First-principles data

Formula, Symmetry, System, Method, Result
B3 C13 Li2, P-6m2, -, r²SCAN, magnetic moment per atom 0.00 μB/atom
PbTi2SnW2O12, Pc, -, "Meep, on r2SCAN with the gap of HSE06", efficiency η of a metalens zone (λ = 532 nm) 72 %
C4 Hf3 Zr1, R-3m, -, r²SCAN, B_0 242 GPa
Ge1 Ta3, Cmcm, (130) slab, r²SCAN, surface energy per unit area 2.32 J/m2
Mg1 S2 Zn1, I-42d, temperature: 300, "Boltzmann equation in PET-MAD, on a structure that the potential relaxed and DFT didn't", direction-averaged lattice thermal conductivity at 300 K from the phonon BTE with a machine-learning interatomic potential 16.92 W/m-K; highest principal lattice thermal conductivity at 300 K from the Peierls–Boltzmann equation with a machine-learned force field 16.97 W/m-K; Boltzmann-transport lattice thermal conductivity κ_l along the poorest-conducting direction at 300 K from a machine-learned force field 16.81 W/m-K; anisotropy factor κ_lat(max)/κ_lat(min) at T = 300 K from the BTE with MLIP force constants 1.01; Tr(κ_L)/3 of the isotope-pure crystal at 300 K from the phonon Boltzmann equation with an ML interatomic potential 17.58 W/m-K; mean ratio of phonon linewidth to phonon frequency at 300 K from the Boltzmann equation with MLIP force constants 0.86 %
K8Hf4(O2)F22, P-1, -, r2SCAN+rVV10, ΔH_f -3.59 eV per atom
Al4 Mg1 S7, F-43m, -, a fit to the RPA's screening (on r2SCAN's bands), range-separation parameter of the model dielectric function 1.19 Å⁻¹
F6 Pb1 Rb2, P-3m1, -, r2SCAN0, ΔH_f -2.66 eV per atom
Cd1 Cs4 Hg1 Sn2, P-1, -, r2SCAN+rVV10, mean atomic volume 47.5 Å^3/atom
Se2 Sn1, R-3m, carriers: electrons, "HSE06 with spin-orbit coupling where it matters, at 300 K", electron density-of-states effective mass (HSE06) 0.76 mₑ
Ag1 Al2 In4 Li5 Te12, I-4, -, r²SCAN, ΔH_f -0.74 eV per atom
Bi1 Cu1, Pmma, -, r2SCAN+rVV10, ΔH_f 0.08 eV per atom
B2 O5 Pd2, Pmma, -, r²SCAN, mean atomic volume 14.7 Å^3/atom
Co5 Ge5 Li3 Sc1 Ti1 V3, Cm, -, r2SCAN+rVV10, shear modulus of elasticity 101 GPa; Young modulus 250 GPa
C1 Si1 Ta3, Cmcm, (131) slab, r²SCAN, surface energy per unit area 2.46 J/m2
B2 C1 S1, I-42d, -, strained cells' stresses (r2SCAN), longitudinal elastic modulus (AMSET input) 517 GPa